Simulation summary

[MACE-MPA-0 (machine-learned potential)] NaBiTi2O6 (No. 12): compression modulus = 74 GPa
[r2SCAN] CrPtAl (No. 194) (remark: not the ground state): compression modulus = 153 GPa
[Stillinger-Weber (force field)] CdHg2ZnS4 (P1): compression modulus = 68 GPa
[PET-OMat-S (machine-learned potential)] V5Pt (No. 12): compression modulus = 199 GPa
[SevenNet-l3i5 (machine-learned potential)] NbNi3 (No. 166): compression modulus = 211 GPa
[PBEsol] MgCdZnHgTe4 (Pmm2): compression modulus = 42 GPa
[MACE-MPA-0 (machine-learned potential)] Sr2AuAl (No. 38): compression modulus = 29 GPa
[PET-MAD-S 1.6 (machine-learned potential)] Hg2CdSTe2 (No. 119), in the Hg2ZnSTe2 lattice: compression modulus = 61 GPa
[PET-MAD-S 1.6 (machine-learned potential)] Sc2AuIn3 (No. 156): compression modulus = 70 GPa
[BEEF-vdW] Ag4NpO5 (No. 87): compression modulus = 68 GPa
[r2SCAN] Rb2NaBi (No. 194), in the K2NaBi lattice: compression modulus = 19 GPa
[GFN1-xTB (tight binding)] SnGe2 (No. 20) (remark: doubtful: it relaxed to a cell whose proportions differ from the given one's by over 8%): compression modulus = 72 GPa